First-principles data

cubic BiInZn (space group F-43m, cubic); r2SCAN+rVV10; plasma frequency ωp 2.46 eV; rms electron group velocity at EF 6.82 ×10⁵ m/s; product of electrical resistivity ρ and carrier mean free path λ 63.6 ×10⁻¹⁶ Ω m²
La3AlO (space group Pm-3m); r2SCAN+rVV10; plasma frequency ωp 3.85 eV; rms electron group velocity at EF 5.52 ×10⁵ m/s; product of electrical resistivity ρ and carrier mean free path λ 18.4 ×10⁻¹⁶ Ω m²
monoclinic MnH2Se2 (space group C2/m, monoclinic); r2SCAN+rVV10; plasma frequency ωp 0.53 eV; rms electron group velocity at EF 1.54 ×10⁵ m/s; product of electrical resistivity ρ and carrier mean free path λ 301 ×10⁻¹⁶ Ω m²; minimum plasma frequency 0.06 eV; maximum plasma frequency 0.65 eV; resistivity–mean free path product along the best axis 200 ×10⁻¹⁶ Ω m²
hexagonal Al3MnCa3Si2 (space group P-62m, hexagonal); DFT-r2SCAN; plasma frequency ωp 2.56 eV; rms electron group velocity at EF 4.22 ×10⁵ m/s; product of electrical resistivity ρ and carrier mean free path λ 34.4 ×10⁻¹⁶ Ω m²; minimum plasma frequency 2.34 eV; maximum plasma frequency 2.66 eV; resistivity–mean free path product along the best axis 33.1 ×10⁻¹⁶ Ω m²